First-principles data

Crystal  Symmetry  Case  Theory  Remark  Theoretical energy band gap [eV]
ordered Hf$_{0.25}$Ti$_{0.75}$MoN  I4mm  -  HSE06  -  0.0
Ag$_{2}$HgGeS$_{2}$Te$_{2}$  Fmm2  (110) surface, 9.0 Å slab  HSE06  doubtful: the cells may differ in a second way, such as a distortion that only some of them made, so their differences needn't come from the stated change  1.7
BaNi$_{3}$  R$\bar{3}$m  (11$\bar{2}$0) surface, 10.2 Å slab  r²SCAN+rVV10  -  0.0
CaSb  P63/mmc  (10-10) surface, 8.2 Å film  MS-PBEl  -  0.0